Q: What does r²SCAN give for zinc impurity at the CSL Σ3 (112)[1-10] symmetric tilt boundary in face-centred cubic rhodium (substituting on the most compressed Rh site, one solute atom per 0.71 nm²) (remark: this method missed its lab check)?
A: The solute segregation energy, referenced to a substitutional site in bulk Rh (negative values favour segregation) is 0.04 eV.